First-principles data

DD-r²SCAN predicts that Sc incorporated on the Hf sublattice adjacent to N incorporated on the O sublattice (Sc_Hf–N_O) in baddeleyite-type hafnium(IV) oxide (in its lowest form at each charge) (remark: not checked against measurements) has an Ω_rel for q = +1 with EF at the valence-band maximum of 1.9 Å³ and a relaxation volume at charge +1, Fermi level at the bottom of the conduction band of 3.2 Å³.
rev-vdW-DF2 predicts that Si2H6/PtSi(011) (b < a < c setting, Si-terminated) with 6.3 Cl/nm² preadsorbed (1.58 nm² cell) has a q_Bader(ads) of 0.01 e, a change in work function due to adsorption of 0.02 eV and a maximum harmonic vibrational wavenumber of the adsorbate of 2165 cm⁻¹.